[r2SCAN+rVV10 shifted to the HSE06 gap] Cs2KLuI6 (space group Fm-3m): threshold energy for direct absorption of 10 per micrometer = 4.91 eV, direct optical absorption coefficient α at λ = 589 nm = 0.00 per μm, ideal solar cell efficiency for a 0.5 μm thick absorber with direct absorption only = 0.0 %